First-principles data

crystal	symmetry	theory	E_form [eV per atom]
VCo2Ni	P4/mmm	DFT (r2SCAN)	-0.10
ScUTe₃	Cmcm	r²SCAN+rVV10	-1.28
Ag₂Zn	I4/mmm	DFT (r2SCAN)	-0.02
SrPt₂ZnGa₂	P3̄m1	DFT (r2SCAN)	-0.78
Hf3Mn2Ni	P4/mmm	DFT (r2SCAN)	-0.15
NaBa₃Nd₃Si₆O₂₀	Ama2	DFT (r2SCAN)	-3.30
C₂₈H₂₆N₄O₆	P1̄	r²SCAN+rVV10	-0.13
SrPtSi	P2₁3	DFT (r2SCAN)	-1.09